Computed values

PBE0-D3(BJ)//ωB97X-D3(BJ) predicts that the gas-phase dissociative electron attachment e⁻ + Me2S2 → CH3SSCH2⁻ + H (parent molecule: dimethyl disulfide) (remark: not checked against measurements) has a reaction threshold energy from thermochemistry at 0 K of 2.44 eV.

ωB97M-V/SMD//B3LYP-D4 gives the aqueous cleavage of the Si-N bond of Si(OSiH3)2(NH2)-NHSiH3 (a cluster model of silicon oxynitride) by water (helped by H3PO4) (3 further explicit waters, etchant at 1 mol/L, associative path) (remark: this method missed its lab check) a ΔG(separated reactants → product complex) at 25 °C of -27.3 kJ/mol.

r2SCAN predicts that oxygen-site carbon complexed with oxygen-site nitrogen in monoclinic hafnium oxide (charge +1, at a 3-fold site of O, C1 symmetry, atom: the defect's N, with 1 C and 3 Hf as neighbours) has a largest wavenumber from the one-atom partial Hessian (rest of the lattice frozen) of 996 cm⁻¹, a second-highest vibrational wavenumber from the single-atom partial Hessian (all other atoms frozen) of 575 cm⁻¹ and an Einstein wavenumber along the softest principal axis (all other atoms fixed) of 396 cm⁻¹.

HSE06 on r2SCAN geometries gives an O atom (bonded to 3 In and 1 Ga at 2.11 to 2.25 Å) in InGaZnO4 (amorphous) (defect-free, quenched sample 3) (remark: such values missed their lab check; a learned potential made the glass) a C_Q(¹⁷O) of -2.43 MHz.

ωB97M-V//r2SCAN+rVV10 predicts that the reaction O-H* + SiMe3(NMe2) → O-SiMe3* + HNMe2 (first ligand exchange) on hydroxylated (010) surface of β-Ga2O3 with terminal and bridging OH densities of 5.8 and 5.8 nm⁻², respectively (1.37 nm² cell) (remark: not checked against measurements) has an adsorption energy before reaction (negative if bound) of -0.91 eV and a reaction energy with both reactants and products at infinite separation of -1.01 eV.

ωB97X-D3(BJ) predicts that the transition state of the gas-phase protolysis MoH2Cp2 + HCOOH → MoH(HCOO)Cp2 + H2 (singlet path) has a forming H–H bond length of 0.78 Å and a MBO of the forming H–H bond of 0.81.

transition-state theory on HSE06-D3(BJ)//r2SCAN+rVV10 predicts that the reaction O-H* + HfCl4 → O-HfCl3* + HCl at a full inhibitor layer of aniline (bound by aniline + OH* → C6H6N* + H2O; 2.7 per nm²), less one molecule per cell, on amorphous MoO3 with 4.1 OH per nm² (a model of molybdenum's native oxide) (1.46 nm² cell, gas at 10 Pa) (remark: not checked against measurements; a structure isn't fully relaxed; from a constrained structure, not a true saddle; one patch of a glass that a learned potential made; with estimated vibrations) has a log10 of the net rate per site in s⁻¹ at 150 °C, ignoring competing reactions of 4.2, a log10 of the net rate per site in s⁻¹ at 250 °C, ignoring competing reactions of 4.1 and a log10 of the net rate per site in s⁻¹ at 350 °C, ignoring competing reactions of 4.0.

scalar-relativistic r2SCAN predicts that an isolated pair of neutral Sr and La atoms (lowest electronic state found) has a highest occupied one-electron energy level at an internuclear separation of 2.4 Å of -2.67 eV, a highest occupied one-electron energy level at an internuclear separation of 2.6 Å of -2.79 eV, a highest occupied one-electron energy level at an internuclear separation of 2.8 Å of -2.76 eV and a highest occupied one-electron energy level at an internuclear separation of 3 Å of -2.67 eV.

harmonic transition-state theory on optB88-vdW//rev-vdW-DF2 gives the reaction Ru(C2H5)Cp(CO)2* → Ru(C2H5)Cp(CO)* + CO* on Ru(10-11) (remark: the same calculation in rev-vdW-DF2 missed its lab check on barriers; the saddle is mainly another motion than the bond's breaking) a 200 °C forward rate constant, log10(k/s⁻¹) of 11.4, a 300 °C forward rate constant, log10(k/s⁻¹) of 11.7, a 400 °C forward rate constant, log10(k/s⁻¹) of 11.9 and a common logarithm of the reaction probability per molecule striking the surface from the gas at 300 °C of 0.0.

ωB97M-V//ωB97X-D3(BJ) predicts that the gas-phase dissociation InHMe2⁺ → InMe2⁺ + H (remark: not checked against measurements) has a fragmentation energy at 0 K of 0.49 eV.

harmonic transition-state theory on r2SCAN+rVV10//rev-vdW-DF2 predicts that AlHCl(ads) → AlH(ads) + Cl(ads) on the W(110) surface (remark: the same calculation in rev-vdW-DF2 missed its lab check on barriers) has a 200 °C forward rate constant, log10(k/s⁻¹) of 6.0, a 300 °C forward rate constant, log10(k/s⁻¹) of 7.1, a 400 °C forward rate constant, log10(k/s⁻¹) of 7.8 and a 300 °C reverse rate constant per site at unit coverages, log10(k/s⁻¹) of 7.6.

ωB97M-V//PBE0-D3(BJ) gives the gas-phase reaction Cu(hfac)2 + H2 → CuH(hfac) + Hhfac (hfac: hexafluoroacetylacetonato) (remark: not checked against measurements) an enthalpy of reaction at 298 K of 148.7 kJ/mol, a reaction Gibbs free energy at 298 K and 1 bar of 121 kJ/mol, a reaction Gibbs free energy at 500 K and 1 bar of 100 kJ/mol and a reaction Gibbs free energy at 700 K and 1 bar of 79 kJ/mol.

transition-state theory on ωB97M-V//r2SCAN+rVV10 (no better than guessing on published processes) gives the initial uptake of SiHCl3 with no inhibitor on Si(110), with one H on each top Si atom versus amorphous SiO2 with 4.1 OH per nm² (precursor at 10 Pa) (remark: r2SCAN+rVV10 missed its lab check on sticking probabilities; first steps on ideal surfaces, not a film's selectivity; one patch of a glass that a learned potential made; the limits are for a further step that takes 1 s or no time; the slab has a lower form; this approach missed its lab check on selectivity) a lower limit of log10 of the uptake rate on H-terminated Si(110) over that on SiO2 (400 °C) of -15.8, a lower limit of log10 of the uptake rate on H-terminated Si(110) over that on SiO2 (500 °C) of -13.5, a lower limit of log10 of the uptake rate on H-terminated Si(110) over that on SiO2 (600 °C) of -11.8, a upper limit of log10 of the uptake rate on H-terminated Si(110) over that on SiO2 (400 °C) of -10.4, a upper limit of log10 of the uptake rate on H-terminated Si(110) over that on SiO2 (500 °C) of -8.8 and a upper limit of log10 of the uptake rate on H-terminated Si(110) over that on SiO2 (600 °C) of -7.6.

ωB97M-V//ωB97X-D3(BJ) predicts that the gas-phase dissociation Hf(NMe2)2(NEtMe)⁺ → Hf(NMe2)(NEtMe) + NMe2⁺ (remark: not checked against measurements; a ground state's spin is unsure; the ion is taken intact, though it has a lower isomer) has a fragmentation energy at 0 K of 7.37 eV.

RPBE on rescaled r2SCAN geometries predicts that the Zn_Cu-O_i pair in cubic Cu (copper) [Fm-3m] (108-site supercell, 1.98 Å apart, sharing no host neighbours, O beside 5 Cu) (remark: not checked against measurements) has a binding energy of the complex (positive if association is favoured) of 0.091 eV.

ωB97M-V/C-PCM//B3LYP-D4 predicts that the aqueous cleavage of the Si-H bond of Si(OH)-H on an edge of a ten-atom cage cut from silicon and capped with H, as on a (100) face (a cluster model of silicon) by HF2⁻ (3 further explicit waters, etchant at 1 mol/L, associative path) (remark: this method missed its lab check) has a ΔGRC relative to isolated reactants (T = 25 °C) of 24.8 kJ/mol, a free energy of TS1 with respect to the isolated reactants at 25 °C (Si–F formation with 2 H transfers) of 52.4 kJ/mol, a Gibbs free energy change for forming the intermediate adduct from the separated reactants at 25 °C of 37.1 kJ/mol, a ΔG‡ of TS2 measured from the separated reactants at 25 °C (Si–H scission and 2 H transfers) of 87.1 kJ/mol and a ΔG(separated reactants → product complex) at 25 °C of -60.8 kJ/mol.